Simulation summary

| compound | case | theory | remark | shortest bond length Ni-Al [Å] | longest bond length Ni-Al [Å] | shortest bond length Ni-Ni [Å] | longest bond length Ni-Ni [Å] | bond length Ni-S (to the adsorbate) [Å] |
|---|---|---|---|---|---|---|---|---|
| NiAl(110) (clean surface) | surface Ni atom (bonded to 6 Al and 3 Ni, and to S of the adsorbate; 0.1 Å below the adsorbate-free surface's top heavy atom; one of 2 alike) beside reacted COS (split into CO (on Ni) and S (on Al and Ni)), coverage 1.08 × 10¹⁴ cm⁻² | r2SCAN+rVV10 | other products may be lower | 2.35 | 2.57 | 2.73 | 2.79 | 2.25 |